We ran HSE06 on r2SCAN geometries on a Ga atom (neighbours O at 1.81, 1.91 and 1.96 Å; nearest metal Zn at 3.05 Å; 1.8 Å from the defect) with the most spin in its sphere at an O vacancy (charge +1; the missing O was bonded to 2 Ga and 1 Zn; nearest metals Ga at 1.8 Å, Zn at 2.0 Å, Ga at 2.6 Å, Ga at 3.0 Å and Zn at 3.5 Å) in amorphous InGaZnO4 cooled from the melt at 3 K/ps (remark: a learned potential made the glass; this form is never the stable one in HSE06) and found that its s-projected atomic spin population (PAW sphere) is 0.141 electrons, its p-projected spin density integrated over the atomic PAW sphere is 0.118 electrons and its atomic d spin population ρ_d within the PAW radius is 0.005 electrons.